DFT results

C2 Ni5Ge3(001) on R3m NiS(11-20) was studied in r2SCAN+rVV10, where its work per unit area to separate the interface into two free surfaces equals 2.31 J/m², its shortest interatomic distance across the interface equals 2.12 Å and its work function difference (Ni5Ge3 minus NiS) equals -0.916 eV.